| Compound | Space group | System | Theory | Remark | Result |
|---|---|---|---|---|---|
| tetragonal zirconium(IV) silicate | I41/amd | Al atom occupying a Si lattice site (AlSi), total magnetic moment 1 μB for q = 0 and 0 μB for q = -1 | HISS | the same atoms are lower as another defect; this method missed its lab check | acceptor ionization energy (0/1-) 1.22 eV; (0/1-) acceptor level below the conduction band 6.19 eV |
| adlayer of NH on Al/Cu-terminated θ-CuAl2(101) | - | 1.41 nm² of surface per periodic cell | r2SCAN+rVV10//rev-vdW-DF2 | not checked against measurements; lies above a mixture of thinner and denser layers in rev-vdW-DF2 | ΔEf per adsorbate at 2.1 nm^-2 vs. NH3(g) and H2(g), mean -0.89 eV |